DFT results

Q: What does DFT (LDA) give for few-layer WS₂ (5 layers, stacking order AbA-BcB-AbA-BaB-AcA) (anion positions in capital letters, lowest atomic plane first) (remark: not checked against measurements)?
A: The cell parameter a (kept at the isolated-layer value) is 3.131 angstrom, the ΔV (top vacuum − bottom vacuum) is -80.7 mV and the out-of-plane 2D polarization (positive upward) is -0.715 pC/m.

Q: What does r2SCAN+rVV10 give for a 3-layer stack of BN in Ab Ca Ac stacking (sites lettered from the bottom, anions in capitals)?
A: The cell parameter a (kept at the isolated-layer value) is 2.498 angstrom.

Task: estimate the r2SCAN+rVV10 result for a 6-monolayer-thick MoS₂ film with AbA/BcB/CaC/AbA/BcB/CaC stacking order (anion positions in capital letters, lowest atomic plane first).
Answer: cell parameter a (kept at the isolated-layer value) 3.171 angstrom, ΔV (top vacuum − bottom vacuum) -279.2 mV and out-of-plane 2D polarization (positive upward) -2.472 pC/m

Task: estimate the r2SCAN+rVV10 result for a 5-layer stack of WSe2 in AbA BcB CaC BcB CbC stacking (anion positions in capital letters, lowest atomic plane first).
Answer: cell parameter a (kept at the isolated-layer value) 3.303 angstrom